Calculated properties

Formula; Symmetry; System; Theory; Remark; Result
InGaZnO4; P2/m; vacancy of Zn, with its cations ordered, net spin 0 μB at charge 0 and 1 μB at charge -1, in a metastable form at charge 0; HISS; "one charge is never the lowest (negative U); may be a broken-symmetry spin state; the carrier changes its orbital on the way; other motions may carry the capture; such barriers missed their lab check, and real ones can be far lower"; activation barrier for capture of an electron at charge 0, Marcus model 0.46 eV
amorphous SiO2 with 4.1 OH per nm², carrying the product of O-H* + Ru(dmpd)2 → O-Ru(dmpd)* + Hdmpd; -; reaction Ru(dmpd)* + H2 → RuH* + Hdmpd, slab cell with a surface area of 1.45 nm²; r²SCAN+rVV10; "one patch of a glass that a learned potential made; the precursor's own reaction is doubtful; the slab has a lower form"; ΔE_ZPE of the transition state with respect to the isolated reactants 0.12 eV
amorphous In-Zn oxide (In:Zn = 5:1); -; O atom (bonded to 3 In at 2.08 to 2.13 Å), defect-free, quenched sample 2; r²SCAN with semicore states; "such values missed their lab check; a learned potential made the glass"; ¹⁷O quadrupole coupling C_Q (eQV_zz/h) 4.22 MHz
La3Ni3Zn; Cmcm; r2SCAN-relaxed structure, a < b < c; LAK + Boltzmann transport with a constant mean free path; not checked against measurements; "orbital MR (B ⊥ I, Bλ = 100 T nm, three-axis average) 3.4 %; orbital MR (B ⊥ I, Bλ = 1000 T nm, three-axis average) 69 %; three-axis-averaged longitudinal orbital magnetoresistance at Bλ = 100 T·nm 1.5 %; three-axis-averaged longitudinal orbital magnetoresistance at Bλ = 1000 T·nm 20 %"